Simulation summary

## Hg1 Mg1 P4 Sn2 (I-4)
DFT (r2SCAN) results
maximum eigenvalue of the hole effective-mass tensor: 0.54 m_0
VB1–VB2 splitting at the VBM: 0.03 eV
minimum VB1–VB2 splitting over states near the VBM: 0.00 eV
splitting between the spin-up and spin-down valence band maxima: 0.00 eV

## Ru3Mn on amorphous Al2O3
r2SCAN with HSE06 band edges results
remark: a learned potential made the glass; doubtful
Schottky barrier height for holes: 3.90 eV

## Fm-3m YB12(110) on Fd-3m Ca2Ta2O7(110)
r2SCAN+rVV10 results
remark: this method failed a lab check: work of separation
work of separation (WoS): 1.30 J/m2

## MnPS3(001) [C2/m]/ZnSiN2(100) [Pna21] stack
r2SCAN+rVV10 with HSE06 band edges results
valence band offset (film relative to the substrate): 0.284 eV
conduction band offset (film relative to the substrate): -1.61 eV

## Rh(111) on Li-ended LiAlO2(101) (γ-LiAlO2 structure)
r2SCAN+rVV10 results
remark: this method failed a lab check: a work of adhesion's change between two substrates
interfacial cleavage energy: 0.860 J/m2
adhesion energy Wad (capped at twice the metal's surface energy): 0.859 J/m2
wetting angle θ: 133 degrees

## GeS(100) [Pnma]/Mg2SiO4(100) [Pnma] stack
r2SCAN+rVV10 with HSE06 band edges results
valence band offset (film relative to the substrate): 1.80 eV
conduction band offset (film relative to the substrate): -3.30 eV

## Na(110) [Im-3m] deposited on Dy2O3(110) [Ia-3]
r2SCAN+rVV10 with HSE06 band edges results
remark: this method failed a lab check: a barrier's change between two metals on one substrate; 4f levels left out
Schottky barrier height for electrons: 1.16 eV
Schottky barrier height for holes: 4.33 eV

## Hf2S(0001) [P63/mmc] deposited on CaI2(0001) [P-3m1]
r2SCAN+rVV10 with HSE06 band edges results
remark: this method failed a lab check: a barrier's change between two metals on one substrate
Schottky barrier height for electrons: 0.636 eV
Schottky barrier height for holes: 3.64 eV

## Cs2P3(111) [Fmmm] deposited on YF3(010) [Pnma]
r2SCAN+rVV10 results
work of separation (WoS): 0.259 J/m2
d_min (film–substrate): 3.00 Å
interfacial dipole: -0.637 eV

## Ta2Ni(110) [I4/mcm] deposited on Cu(100) [Fm-3m], fit 3
r2SCAN+rVV10 results
work of separation (WoS): 4.32 J/m2
d_min (film–substrate): 2.52 Å
contact potential difference V_CPD: -0.658 eV

## GaAs–Al0.875Ga0.125As0.625Sb0.375 heterointerface, pseudomorphic on GaAs(001)
HSE06 + spin-orbit coupling results
conduction band offset (second layer relative to the first layer): 0.101 eV
valence band offset (first layer relative to the second layer): -0.198 eV
calculated band gap of the first layer: 1.30 eV
calculated band gap of the second layer: 1.21 eV

## Si/Si0.78125Ge0.21875 on Si0.75Ge0.25(001)
HSE06 + spin-orbit coupling results
conduction band offset (second layer relative to the first layer): 0.180 eV
valence band offset (first layer relative to the second layer): -0.118 eV
calculated band gap of the first layer: 0.961 eV
calculated band gap of the second layer: 1.02 eV